Compound & Symmetry & Theory & Density of states within about 0.2 eV of the Fermi level [states/eV per atom] & Mean Fermi velocity [10⁵ m/s] \\
\hline
LiPd$_2$Pb & Fm$\bar{3}$m, No. 225 & rSCAN & 0.403 & 8.425 \\